r2SCAN+rVV10//rev-vdW-DF2 run on SiF₂I* dissociation to SiF₂* + I* on the CoSi₂(110) surface exposing both Co and Si (remark: the same calculation in rev-vdW-DF2 missed its lab check) finished: forward barrier E_a,fwd, referenced to the adsorbed reactant = 0.02 eV
HSE06 on r2SCAN geometries run on SiO₂, primary knock-on oxygen atom, α-quartz structure, bonded to 2 Si, 180-atom cell at 0 K, kicked about 3° off [10-10], 28° from pointing at a bonded neighbour, on a line that passes 0.8 Å from the Si atom 1.4 Å ahead, one trajectory after a recoil of 35.7 eV (remark: not checked against measurements) finished: maximum potential energy along the trajectory relative to the perfect crystal = 26.66 eV
DD-PBE0 on r2SCAN geometries run on additional ruthenium atom in the amorphous Sc₂O₃ matrix, charge 0, mean over cells (remark: not checked against measurements; a learned potential made the glass) finished: effective migration barrier over 10 Å, measured from the lowest site = 2.35 eV
DD-PBE0 on HSE06 geometries run on alpha-GaN, calcium-silicon pair (Ca_Ga–Si_Ga), charge +1, spin 1/2, about C1 symmetry, nucleus: Ca with 4 N at 2.20 to 2.26 Å, part of the defect, 2.26 Å from the atom with the most spin (remark: the isotropic part lacks core polarization) finished: isotropic ⁴³Ca hyperfine coupling a = -10.6 MHz, anisotropic ⁴³Ca hyperfine constant b (A∥ = a + 2b) = -6.72 MHz
harmonic transition-state theory on optB88-vdW//rev-vdW-DF2 run on reaction Al(CH3CH(CH2)CH3)2(Cp)* → Al(CH3CH(CH2)CH3)(Cp)* + CH3CH(CH2)CH3* on Al/Cu-terminated η2-CuAl(001) (axes b < c < a) (remark: the same calculation in rev-vdW-DF2 missed its lab check on barriers) finished: log₁₀(k_−1/s⁻¹), reverse step, per site with θ = 1 for each reacting adsorbate, T = 300 °C = 8.7, log10 γ at 300 °C, γ = reaction probability per gas-surface collision = 0.0
PBEsol on r2SCAN geometries run on an extra Mn atom in amorphous HfO2, charge +2, mean over cells (remark: not checked against measurements; a learned potential made the glass) finished: effective migration barrier over 10 Å, measured from the lowest site = 2.72 eV
RPBE//r2SCAN+rVV10 run on ZnO(101̄0) (wurtzite, P6_3mc, clean surface), etch step SF4(g) → F (on 2 Zn) + SF3 (on 1 O) (SF4 breaking its S-F bond), 1.34 nm² cell (remark: not checked against measurements; the adsorbed state is a chemically bound adduct; the path starts from an adduct) finished: initial-state adsorption energy E_ad (negative for binding) = -0.48 eV
r2SCAN ΔSCF on r2SCAN+rVV10 geometries run on hydroxylated monoclinic ZrO₂(1̄11) surface (4.5 bridging OH/nm²), surface Zr atom (bonded to 6 O, and to O of the adsorbate; 1.6 Å below the adsorbate-free surface's top heavy atom; one of 2 alike) beside intact adsorbed Si(OEt)4, coverage 0.75 per nm² (remark: its lab check passed, but had no case like this; a bond of the surface opens; less sure for a transition metal in a compound) finished: zirconium 3d5/2 core-electron binding energy shift (ΔCEBE) from the same level in the substrate = 0.11 eV, initial-state contribution to the substrate-referenced zirconium 3d5/2 binding-energy shift = 0.03 eV, Zr 3d5/2 core-level shift from the substrate line (final-state part only) = 0.08 eV
DFT-r2SCAN run on Zn_Cu at the (211) twin boundary in θ-CuAl₂, one solute atom per 0.74 nm² (remark: not checked against measurements) finished: ΔW_sep per solute atom (Rice-Wang), solute at the most stable site of either fracture surface, negative for embrittlement = -0.30 eV, W_sep(segregated) − W_sep(clean), solute at the lowest-energy site on either fracture surface = -0.07 J m-2, segregation energy at the free surface for the solute in its preferred site on either fracture surface, zero at a substitutional site in bulk CuAl₂ (negative = segregates) = -0.49 eV
RPBE run on rocksalt ZrN (Fm3̄m, #225), zirconium-vacancy-assisted migration of zirconium-site palladium, path: the lowest for long-range travel (remark: a rival form or path lies close; not checked against measurements) finished: activation volume for migration (positive when the barrier increases with pressure) = 4.4 Å3, biaxial strain sensitivity of the activation energy for migration, (001) plane, tension positive, signed minimum over orientations = -136 meV/%, strain derivative of the migration barrier for biaxial strain in the (001) plane (tensile positive), maximum over orientations = -79 meV/%, minimum strain derivative of the migration barrier over orientations, uniaxial stress along [100] (tensile strain positive) = -56 meV/%, maximum strain derivative of the migration barrier over orientations, uniaxial stress along [100] (tensile strain positive) = -14 meV/%
r2SCAN on r2SCAN+rVV10 geometries run on bare Si(111), with adatoms and rest atoms (2×2), O atom (in C5H7O2; bonded to C, and to Si of the surface; one of 2 alike) of reacted acetylacetone (enol) (split into C5H7O2 (on Si) and H (on Si)), coverage 0.65 per nm² (remark: the real surface's full reconstruction is left out; other products may be lower; less sure, as electrons probably drifted into a level that the hole pulls down) finished: final-state Bader charge of O, including the core-hole charge = -0.83 e, Bader electron gain ΔN of the adsorbate in response to core ionization (overestimates the transferred charge) = 0.49
DFT-PBEsol run on adsorbate-free Mo(110), band of the C-C stretch of CH3 bonded to C (mixed with the symmetric N-C stretch of CH bonded to two C and N; the 3rd highest in wavenumber of 3 such; one mode per cell) at the reacting site after the step SiH3(NiPr2) → SiH3* + NiPr2*, 1.1 nm² cell (remark: not checked against measurements; the product may have lower forms) finished: per-cell infrared absorption intensity for light polarized normal to the surface = 2.5 km/mol
PBEsol ΔSCF on r2SCAN+rVV10 geometries run on adsorbate-free W(110), surface W atom (bonded to 10 W, and to Zn of the adsorbate; level with the adsorbate-free surface's top heavy atom; one of 4 alike) beside the adsorbed product of the step ZnEt* → Zn* + Et* (earlier: ZnEt2 dissociates at its bond to Et), coverage 0.88 per nm² (remark: its lab check passed, but had no case like this; the product may have lower forms) finished: W 4f7/2 BE (vs. E_F, one-point calibration to experiment) = 31.04 eV, tungsten 4f7/2 core-electron binding energy shift (ΔCEBE) from the same level in the substrate = -0.36 eV
harmonic transition-state theory on RPBE//rev-vdW-DF2 run on the reaction Rh(cod)(Cp)* + O* → Rh(Cp)* + cyclo[CH(O)CH2CH2CHCHCH2CH2CH]* on Rh(211) precovered with 7.9 O per nm², 1.78 nm² cell, cod: 1,5-cyclooctadiene (remark: the surface itself rearranges; the layer rearranges into a higher form than its reference, and a lower one may exist; an adsorbate's ring lies on the surface, and has nearly left its metal; the barrier may be too high, as the path starts above the reactants' lowest state; the barrier may be too low, as DFT didn't follow the whole path; DFT didn't follow the whole path; may be too fast, as any rise to the separated fragments isn't counted) finished: log10 of the forward rate coefficient in s⁻¹ per surface site at 200 °C, for unit coverages of the reactants = 13.0, log10 of the forward rate coefficient in s⁻¹ per surface site at 300 °C, for unit coverages of the reactants = 13.1, log10 of the forward rate coefficient in s⁻¹ per surface site at 400 °C, for unit coverages of the reactants = 13.1
DFT-r2SCAN run on N on Si's site near the interface of pseudomorphic Si0.75Ge0.25 on Si(001), 3.7 Å into the Si from interface 1, at a site bonded to 4 Si, Fermi level at the VBM of Si0.75Ge0.25, against N2 molecules and Si (remark: one site in one model; not checked against measurements) finished: E^f (q = +1) = 1.54 eV, E^f (q = 0) = 1.44 eV, E^f (q = -1) = 1.85 eV
r2SCAN+rVV10 run on (0001) surface of β-Si₃N₄ covered with NH₂ (6.0 nm⁻²) and NH (6.0 nm⁻²), reaction Si-N-H* + BCl3 → Si-N-BCl2* + HCl (next cycle's ligand exchange; following N-H* + SiCl4 → N-SiCl3* + HCl and then N-SiCl3* + NH3 → N-SiCl2(NH2)* + HCl and then N-SiCl2(NH2)* + NH3 → N-SiCl(NH2)2* + HCl and then N-SiCl(NH2)2* + NH3 → N-Si(NH2)3* + HCl; the grafted Si is bonded to one NH of the surface), 1.50 nm² cell finished: highest occupied orbital energy E_HOMO of the unreacted slab (vacuum level at zero) = -4.33 eV, energy of the slab's lowest unoccupied state relative to the vacuum level before reaction = -0.69 eV, slab HOMO energy vs. vacuum after reaction (any gas-phase product removed) = -5.01 eV, slab LUMO energy relative to vacuum after the reaction step (any gaseous product removed) = -1.13 eV
ωB97M-V/SMD//B3LYP-D4 run on second transition state for cleavage of the Si-N bond in the silicon nitride cluster model Si(OH)₃-NH₂ by aqueous HF₂⁻, 1 further explicit water, etchant at 1 mol/L, associative path; at this point: 2 H transfers finished: Wiberg bond order (WBO) of the silicon–nitrogen bond to the leaving group = 0.61, intrinsic atomic orbital (IAO) charge on the Si center = 1.89 e, leaving N atom charge (IAO) = -0.94 e
LAK with a full core hole on r2SCAN geometries run on amorphous oxide of In and Ga in the atomic ratio 2:1, O atom (neighbours Ga at 2.02 Å (which has 5 O), Ga at 2.02 Å (5 O), In at 2.11 Å (5 O), In at 2.36 Å (6 O); 3.03 Å from the defect) at an O vacancy (charge 0; the missing O was bonded to 2 In and 2 Ga; nearest metals In at 1.8 Å, Ga at 1.8 Å, In at 2.1 Å, Ga at 2.3 Å and Ga at 3.7 Å) (remark: such values missed their lab check; a learned potential made the glass) finished: O K-edge XAS onset shift vs. the same atom in the defect-free structure = -0.03 eV, O K-edge XAS spectral centroid relative to that of the same atom in the absence of the defect = 0.19 eV
r2SCAN with a full core hole run on amorphous In-Ga-Zn oxide (In:Ga:Zn = 5:1:3), O atom (of a hydroxyl; neighbours Ga at 1.87 Å (which has 4 O), In at 2.18 Å (5 O); H at 0.990 Å; 0.99 Å from the defect) at interstitial H (charge +1; as a hydroxyl; nearest metals In at 2.5 Å, Ga at 2.5 Å, Zn at 2.9 Å, In at 2.9 Å and In at 3.1 Å), 1 eV broadening, energy scale calibrated to ZnO's measured peak (remark: such values missed their lab check; a learned potential made the glass; includes a lasting rearrangement of the glass) finished: oxygen K-edge photoabsorption onset (defined by σ reaching 0.25 Mb) = 533.62 eV, centre of gravity of the oxygen K-edge X-ray absorption spectrum over 528–548 eV = 539.52 eV, O K-edge NEXAFS peak position (1st of 3) = 537.7 eV, O K-edge absorption peak energy (2nd of 3 peaks) = 540.1 eV, photon energy at the 3rd of 3 O K-edge absorption maxima = 542.6 eV
r2SCAN+rVV10 run on Ge monomer on Al(100) finished: shortest distance to an Al atom at the most stable adsorption site = 2.63 Å, adsorption height at the most stable site, measured from the clean surface's topmost atom = 1.70 Å, magnitude of the adatom's Hirshfeld magnetic moment (spin only) at the lowest-energy site = 0.00 μB
harmonic transition-state theory on optB88-vdW//rev-vdW-DF2 run on SiBr₂Cl(ads) → SiBrCl(ads) + Br(ads) on tetragonal MoSi₂(110) (Mo/Si termination) (remark: the same calculation in rev-vdW-DF2 missed its lab check on barriers) finished: base-10 logarithm of the forward reaction rate constant in s⁻¹ at 200 °C = 10.6, base-10 logarithm of the forward reaction rate constant in s⁻¹ at 300 °C = 10.9, base-10 logarithm of the forward reaction rate constant in s⁻¹ at 400 °C = 11.2, log₁₀(k_−1/s⁻¹), reverse step, per site with θ = 1 for each reacting adsorbate, T = 300 °C = 10.2
rev-vdW-DF2 on r2SCAN+rVV10 geometries run on organosilicate glass (SiCOH) with CH3/Si = 1 (Si₂₂C₂₂O₃₃H₆₆ model), reaction Si-CH3 + CH3OH → Si-OCH3 + CH4 of one molecule with one Si-CH3 bond, at one 1.84 Å bond picked for a low transition state, with the attacked Si bonded to 3 O and 1 C, and the leaving C to 3 H and 1 Si at angles of 111°, 111° and 112° to the bond (remark: not checked against measurements; the glass is a bond-switching model) finished: relative energy ΔE of the reactant complex (free gas + empty glass = 0) = -0.54 eV
HSE06 on r2SCAN+rVV10 geometries run on polar orthorhombic (Pca21) ZrO2 with Ga on 6.25% of the cation sites and compensating vacancies on 1.56% of the O sites, (001) film at +1% biaxial strain, one quasi-random Zr30Ga2O63 cell, lowest unconstrained path found for polarization reversal in 32 formula units finished: calculated band gap (at the transition state) = 5.14 eV
PBEsol ΔSCF on r2SCAN+rVV10 geometries run on adsorbate-free Cu(100), surface Cu atom (bonded to 8 Cu, and to O of the adsorbate; 0.1 Å above the adsorbate-free surface's top heavy atom) beside intact adsorbed H2O, coverage 0.99 per nm² finished: Cu 2p3/2 BE (vs. E_F, one-point calibration to experiment) = 932.33 eV, copper 2p3/2 core-electron binding energy shift (ΔCEBE) from the same level in the substrate = -0.48 eV